Simulation summary

the thermal ALD cycle Ni(Me-amd)2 → AlCl3 → H2 for NiAl on the Al-terminated (100) face of NiAl (doses: 10 Pa for 2 s then 100 Pa for 10 s then 100 Pa for 10 s, with 5 s purges, Me-amd: N,N'-dimethylacetamidinate) was studied in a mean-field microkinetic model on optB88-vdW//rev-vdW-DF2 (worse than guessing on published processes) (remark: this model missed its lab check; growth from the precursor alone may be false; the precursor already loosens a ligand as it lands; the model has no sink for the precursor's carbon, so any that stays limits growth; unlimited, CVD-like growth from an endless supply of gas, off the film's composition, with solid C favoured; not yet steady), where its net areal density of Al atoms added per cycle at 200 °C equals 0.11 atoms/nm² and its net areal density of Ni atoms added per cycle at 200 °C equals 20 atoms/nm².
Within DFT-r2SCAN, an In atom (bonded to 5 O and 1 H; to 5 O without the defect; 1.99 Å from the defect) at interstitial H (charge -1; as H on metal; nearest metals In at 1.9 Å, In at 2.0 Å, Zn at 2.7 Å, In at 3.2 Å and In at 3.4 Å) in amorphous In-Zn oxide (In:Zn = 5:1) (remark: not checked against measurements; a learned potential made the glass; usually not the lowest form at this charge; without the cell's charged background, about 0.2 eV higher per unit of positive charge; with the core hole its sign may differ) is found to have an initial-state indium 1s core-electron binding energy minus its mean value in the film without defects of -0.11 eV and a change in the atom's initial-state In 1s binding energy on introducing the defect of -0.01 eV.
The band of the Si-O stretch of O bonded to Hf and Si (mixed with the Si-O stretch of OH bonded to Si; the lower in wavenumber of 2 such; 4 modes per cell) at the reacting site after the step O-H* + (O)2Hf(C5H5)(NMe2)* → (O)3Hf(C5H5)* + HNMe2 (earlier: HfCp(NMe2)3 binds at O-H and loses NMe2 as HNMe2, then the grafted group loses NMe2 as HNMe2 to another O-H) on amorphous SiO2 with 4.1 OH per nm² (1.5 nm² cell) was studied in rev-vdW-DF2 (remark: one small patch, and a learned potential made the glass; the product may have lower forms), where its bond length averaged over the stretching bonds equals 1.629 Å.
S* on Ru(10-10) (1.4 S/nm², most stable site) was studied in rev-vdW-DF2, where its frozen-host frequency of the lowest-lying of the three vibrational modes of the sulfur atom equals 166 cm^-1, its frequency ν of the second stiffest of the three localized S modes with the host held fixed equals 168 cm^-1 and its S vibrational frequency (highest of three modes, frozen lattice) equals 326 cm^-1.
a free-standing (110) film of 8 cation layers cut from monoclinic (P21/c) Hf0.5Zr0.5O2 (Hf and Zr in alternate planes, with 3 HF taken up on each face per 38 Å² cell) was studied in r²SCAN+rVV10 (remark: not checked against measurements; sensitive to the arrangement of H; the k-mesh can miss a band edge), where its IP (surface with the higher vacuum level) equals 8.09 eV, its IP (surface with the lower vacuum level) equals 7.97 eV, its depth of the conduction band minimum below the higher of the two surface vacuum levels equals 3.60 eV, its EEA on the low-vacuum-level side of the slab equals 3.48 eV and its computed electronic band gap (counting any surface states) equals 4.50 eV.
Be on Bi's site in rhombohedral Bi2Se3 in R-3m (in the growth that favours it most, with chemical potentials relative to the elements of -1.88 eV for Be and -1.09 eV for Bi) was studied in r²SCAN+rVV10 with HSE06 band edges + a hydrogenic model with r²SCAN's band mass (remark: not checked against measurements), where its formation energy E_f of the defect with charge 0 for a Fermi level at the top of the valence band equals 1.40 eV.
tetragonal (P42/nmc) Hf0.5Zr0.5O2:Sr with Sr at a cation-site fraction of 3.12% and compensating V_O at an O-site fraction of 1.56% (epitaxially strained to the (111) plane of the polar phase at -3% biaxial strain, in its own lowest-energy orientation, single Zr16Hf15SrO63 SQS) was studied in DFT-r2SCAN (remark: the same calculation in r2SCAN+rVV10 missed its lab check; the tetragonal cell is distorted, and is tetragonal only on average), where its total energy relative to the ferroelectric orthorhombic (Pca2_1) film equals -14.7 meV per formula unit.
an unsupported 8-cation-layer HfO2 (112) slab cleaved from the tetragonal P42/nmc phase (indices based on a 3.6 × 3.6 × 5.2 Å unit cell, F substituted for 2 O per 36 Å² on each face, 2 F per O removed) was studied in PBEsol on r²SCAN+rVV10 geometries (remark: not checked against measurements; the bare film is only metastable; it may have no barrier to the lower form; only metastable), where its ΔE_rxn per O exchanged for 2 F (clean-slab reference, HF consumed, H2O formed, negative if favored) equals -2.563 eV.
Within DFT-r2SCAN, C on O's site next to interstitial Cu in α-Al2O3 in R-3c (charge 0, C1 symmetry, local vibrational mode: the 2nd highest of 2) (remark: its lab check passed, but had no case like this; may lie within the host's longitudinal optical band) is found to have a ν_harm of 894 cm^-1.
An interstitial arsenic atom in 4H-SiC (4H phase, 1 × 10^20 cm^-3 of defects with charge +5, ignoring scattering by free carriers, mean over crystal directions) was studied in PBEsol (partly with r²SCAN force constants) + T-matrix and Boltzmann transport (remark: the same calculation in r2SCAN missed its lab check on dopants that give free carriers; the defect's scattering is probably a little low; from a small supercell, whose images affect the defect strongly), where its loss of lattice thermal conductivity (LTC) at 300 K equals 63 % and its additional thermal resistivity at 300 K equals 4.0 m K/kW.
Within r²SCAN+rVV10, the band of the bend of CH bonded to two C and Ir (the 2nd highest in wavenumber of 5 such; one mode per cell) at the reacting site after the step RuCp2 → Ru(C5H5)* + C5H5* on uncovered (111) face of iridium (computational cell 1.0 nm² in area) (remark: such values missed their lab check in r2SCAN+rVV10; the product may have lower forms) is found to have a ν̃_harm of 1254 cm^-1 and a harmonic frequency with H replaced by D of 977 cm^-1.
Substitutional manganese on the cadmium site in wurtzite CdSe in P63mc, no. 186 was studied in r²SCAN+rVV10 with HSE06 band edges (remark: a further charge may be stable; this method missed its lab check), where its only stable charge state equals 0.00 e.
An O atom (of a hydroxyl; neighbours Ga at 1.98 Å (which has 5 O), Zn at 2.08 Å (5 O), Zn at 2.25 Å (5 O); H at 0.983 Å; 0.98 Å from the defect) at interstitial H (charge +1; as a hydroxyl; nearest metals Zn at 2.5 Å, Ga at 2.5 Å, Zn at 2.5 Å, Zn at 2.6 Å and Ga at 2.8 Å) in Ga-Zn-O in the amorphous phase (Ga:Zn at. ratio 1:1) was studied in r²SCAN with a full core hole (remark: such values missed their lab check; a learned potential made the glass; includes a lasting rearrangement of the glass), where its O K-edge onset energy relative to that of the same atom in the defect-free cell equals 1.45 eV and its O K-edge XAS spectral centroid relative to that of the same atom in the absence of the defect equals 0.73 eV.
the oxidation of the Ge–H bond in the SiGe cluster model Ge(GeH3)(SiH3)2–H by H2O2 in aqueous solution (concerted oxidation with 3 additional explicit waters, etchant concentration 1 mol L⁻¹) was studied in ωB97M-V/C-PCM//B3LYP-D4 (remark: this method missed its lab check; probably too high, as this functional overestimates saddles with a long O-O bond), where its transition-state Gibbs free energy relative to separated reactants, Ge-O and H-O formation, Ge-H and O-O cleavage and H transfer at 25 °C equals 169.7 kJ/mol.
Within r²SCAN+rVV10, an isolated Co adatom on Cu(100) with 25% Ga in the top layer (remark: not checked against measurements; the added element's arrangement is assumed) is found to have a minimum activation energy for surface diffusion by hopping of 0.646 eV and an activation energy for adatom exchange with a surface atom of 0.640 eV.
The reaction Si-CH3 + CH3OH → Si-OCH3 + CH4 of one molecule with one Si-CH3 bond in methylated silica glass (SiCOH) with three Si atoms per methyl group (simulation cell Si30C10O55H30) (one Si–C site (1.83 Å) chosen for a low transition state, Si attacked and bonded to 3 O and 1 C, C leaving and bonded to 3 H and 1 Si at 108°, 112° and 113° to the bond, in the bare network before the molecule arrives) was studied in r²SCAN+rVV10 (remark: the glass is a bond-switching model), where its net Bader charge of the silicon atom under attack equals 3.15 e and its net atomic charge of the leaving C from Bader analysis equals -0.74 e.